Calculated properties

amorphous InGaZnO_x (In/Ga/Zn molar ratio 2/1/3), O atom (bonded to 1 In and 4 Zn; 2.88 Å from the defect) at interstitial H (charge +1; as a hydroxyl; nearest metals In at 2.5 Å, In at 2.6 Å, Ga at 2.6 Å, Zn at 2.7 Å and In at 2.7 Å) / r2SCAN meta-GGA (remark: such values missed their lab check; a learned potential made the glass) / ¹⁷O quadrupolar coupling constant C_Q: -1.49 MHz / electric-field-gradient (EFG) asymmetry η: 0.74
amorphous InGaZnO_x (In/Ga/Zn molar ratio 2/3/1), Zn atom (bonded to 5 O; to 4 O without the defect; 2.42 Å from the defect) at interstitial H (charge -1; as a hydroxyl; nearest metals Zn at 2.3 Å, Zn at 2.4 Å, Ga at 2.5 Å, Ga at 2.6 Å and Zn at 2.7 Å) / HSE06 on r²SCAN geometries (remark: such values missed their lab check; a learned potential made the glass; metals trap two of the electrons, and in HSE06 such forms are almost never as stable as charge +1) / zinc-67 quadrupolar coupling C_Q: -11.5 MHz
CH$_3$ precursor or reactant on an unpassivated monoclinic HfO$_2$(-111) surface, associative (non-dissociative) adsorption at 0.76 nm⁻² / rev-vdW-DF2//r²SCAN+rVV10 (remark: not checked against measurements) / adsorption energy, negative when adsorption is favourable: -0.48 eV
amorphous gallium zinc oxide with an atomic Ga:Zn ratio of 5:1, O atom (bonded to 3 Ga; 2.84 Å from the defect) at an O vacancy with one H 2.0 Å away (charge -1; as H on metal; the missing O was bonded to 3 Ga; the metals nearest to the vacant site are Ga at 1.2 Å, Ga at 1.5 Å, Ga at 2.9 Å, Ga at 3.3 Å and Ga at 3.5 Å) / r2SCAN meta-GGA (remark: not checked against measurements; a learned potential made the glass; metals trap two of the electrons; includes a lasting rearrangement of the glass; without the cell's charged background, about 0.2 eV higher per unit of positive charge; with the core hole its sign may differ) / initial-state chemical shift of the O 1s binding energy from its mean in the defect-free film: 0.84 eV / defect-induced initial-state shift in the O 1s binding energy of the same atom: 0.22 eV
interstitial-type C defect near the boundary of non-crystalline SiO$_2$ on non-crystalline InGaZnO$_4$, depth 1.4 Å in amorphous InGaZnO$_4$ measured from interface 2, bonds to 1 Ga and 2 O in the +2 charge state and to 2 O and 1 Zn in the 0 state / TASK (remark: one site in one model; includes a wider rearrangement of the stack; the defect moves or rebonds away from this site; not converged with the cell's size; the same calculation in HSE06 missed its lab check) / disproportionation energy U_eff for 2 D^q → D^(q+1) + D^(q−1), q = +1: -1.66 eV
Al(N(CH$_3$)$_3$) adsorbed at the Al/Ru-terminated (110) face of RuAl / r²SCAN+rVV10//rev-vdW-DF2 (remark: the same calculation in rev-vdW-DF2 missed its lab check; the slab's lower magnetic state isn't used) / E$_f$ (vs. Al(s), CH$_4$(g), NH$_3$(g), H$_2$(g)): 0.62 eV
amorphous organosilicate dielectric (SiCOH) averaging 0.33 methyl groups per silicon atom (simulated as Si$_{30}$C$_{10}$O$_{55}$H$_{30}$), reaction Si-CH3 + CH3OH → Si-OCH3 + CH4 of one molecule with one Si-CH3 bond, for one 1.83 Å Si–C bond selected for low transition-state energy, attacked Si coordinated by 3 O and 1 C, leaving C by 3 H and 1 Si, at 108°, 112° and 113° to the breaking bond / rev-vdW-DF2 on r²SCAN+rVV10 geometries (remark: barely checked against measurements; the glass is a bond-switching model; probably about 0.2 eV too low, to judge by coupled cluster on molecules) / barrier height ΔE‡ relative to the infinitely separated molecule and glass: 1.35 eV / reaction barrier measured from the molecule's most stable state beside the bond: 1.82 eV
hydroxylated bixbyite Y2O3(111), with 3.1 bridging OH per nm², O atom (in C2F3O2; bonded to C, and to Y of the surface) of the adsorbed product of the step OH* + CF3COOH → O2CCF3* + H2O, coverage 0.52 per nm² / r²SCAN ΔSCF on r²SCAN+rVV10 geometries (remark: its lab check passed, but had no case like this; the product may have lower forms; less sure, as electrons probably drifted into a level that the hole pulls down) / binding energy E$_b$ of the oxygen 1s level with respect to the vacuum level of the surface without adsorbates (calibrated to one measured line): 536.48 eV / O 1s binding energy shift relative to the substrate peak: 3.59 eV / final-state contribution to the O 1s core-level shift relative to the substrate peak: 1.27 eV